- Ru (P6_3/mmc, No. 194), migration of the bromine interstitial, along the fastest axis, parallel to the (001) plane, HBr and H2 partial pressures of 1 bar each, dilute-solution approximation, compound formation neglected: RPBE + harmonic transition-state theory on rescaled r2SCAN geometries and vibrations (remark: not checked against measurements; the small cell strains the interstitial, raising its energy; the small cell strains the saddle, raising its energy) log₁₀ of the permeability Φ (atoms m⁻¹ s⁻¹) at 100 °C -124.1, log₁₀ of the permeability Φ (atoms m⁻¹ s⁻¹) at 400 °C -61.4, log₁₀ of the permeability Φ (atoms m⁻¹ s⁻¹) at 800 °C -32.2
- the (111) surface of monoclinic (P21/c) ZrO2, bare, lowest termination found: r2SCAN+rVV10 (remark: not checked against measurements) surface energy 1.56 J/m²
- amorphous In-Ga-Zn oxide (In:Ga:Zn = 2:1:2), Zn atom (bonded to 4 O; 3.71 Å from the defect) at interstitial H (charge -1; as a hydroxyl; nearest metals Ga at 2.4 Å, Zn at 2.4 Å, Zn at 2.6 Å, Zn at 2.7 Å and Zn at 2.9 Å): HSE06 on r2SCAN geometries (remark: such values missed their lab check; a learned potential made the glass; metals trap two of the electrons, and in HSE06 such forms are almost never as stable as charge +1; includes a lasting rearrangement of the glass) ⁶⁷Zn quadrupole coupling C_Q (eQV_zz/h) -9.8 MHz
- an N vacancy near the interface of SiO2 on the polar faces of GaN, 1.3 Å into the GaN from interface 1, the Ga face, (0001), of GaN against SiO2, at a site bonded to 4 Ga: TASK (remark: one site in one model; the defect moves or rebonds away from this site; includes a wider rearrangement of the stack; not converged with the cell's size; the same calculation in HSE06 missed its lab check) energy of the +3/+1 transition level relative to the valence-band edge of GaN 1.33 eV